Q: What does optB88-vdW//rev-vdW-DF2 give for the elementary step CHC* → C2* + H* on the Si-terminated (210) surface of HfSi (cell with b < c < a) (remark: the same calculation in rev-vdW-DF2 missed its lab check)?
A: The activation barrier from the adsorbed reactant is 1.00 eV.

Q: What does r2SCAN on r2SCAN+rVV10 geometries give for the reaction Si-CH3 + NH3 → Si-NH2 + CH4 of one molecule with one Si-CH3 bond in hydrogenated amorphous SiC with 42 atomic percent hydrogen (simulated as Si₄₀C₄₄H₆₀) (mean value for 3 representative bonds) (remark: the same calculation in r2SCAN+rVV10 missed its lab check on reaction energies; the glass is a bond-switching model)?
A: The reaction energy (from the free gas and the empty glass, with the by-product removed to the gas, negative if favourable) is -0.79 eV.

Q: What does DFT (r2SCAN) give for rock salt Al0.75Sc0.25N with Hf on 18.8% of the cation sites and compensating vacancies on 6.25% of the cation sites (stress-free, one quasi-random Al24Sc12Hf9N48 cell) (remark: not checked against measurements)?
A: The lattice constant a is 4.300 Å.

Q: What does hybrid DFT (HSE06) give for wurtzite Al0.83Sc0.17N with In on 8.33% of the cation sites (stress-free, one quasi-random Al36Sc8In4N48 cell)?
A: The static permittivity perpendicular to c (at fixed strain) is 8.78 and the static permittivity along c (at fixed strain) is 11.02.